First-principles data

At the r2SCAN meta-GGA level, the (001) surface of SrCoGe2O6 (C2/c) (7.9 Å film) shows an ionisation energy of 4.98 eV. At the rev-vdW-DF2 level, I3 Nb1 Te1 (P2/c, no. 13) shows a volume per atom of 35.1 Å^3/atom. At the MVS level, a film, in (111) orientation, of intermetallic YbTl3 (thickness ≈ 8 Å, Pb substituted for the outermost Tl) (remark: doubtful) shows a mean density of states in a window of roughly ±0.2 eV centred on E_F of 0.170 states/eV per atom. At the HISS level, intermetallic TiPd2(001) (I4/mmm, no. 139) (17.2 Å thick film) (remark: doubtful: it includes the strain energy of another functional's geometry) shows a surface energy σ of 1.81 J m-2. According to HISS, a film, in (11-20) orientation, of potassium zinc phosphide (KZnP) (ca. 10 Å thick, in the ordered crystal's own setting, outermost K sites occupied by Rb) has an ionisation energy of 3.96 eV. At the SevenNet-l3i5 (machine-learned potential) level, intermetallic VPd6CuAu (Cm, no. 8) shows a Voigt–Reuss–Hill shear modulus of 45.56 GPa, a polycrystalline Young's modulus (Hill) of 125.0 GPa, a highest phonon frequency at q = 0 for the cell used in the calculation of 194.1 cm^-1, a mixing energy relative to VPd6Au2 and VPd6Cu2 in the C2/m structure of 7.259 meV atom⁻¹, a Poisson's ratio from the Hill-averaged bulk and shear moduli of 0.371 and an aggregate compressional wave velocity V_P of 4.378 km s⁻¹. According to WC, a neutral vacancy on the In sublattice (next to 2 Sb and 4 Se) in In4 Sb1 Se3 (I4/mmm, no. 139) (32-atom supercell, referenced to the pure elements) (remark: doubtful: it includes the strain energy of another functional's geometry) has an E_f of 0.83 eV. At the HSE12 level, a neutral vacancy on the O sublattice (site 2 of 3) in a sheet of As2 O3 (periodic cell with 20 atoms) shows a CBM depth below vacuum of 1.98 eV.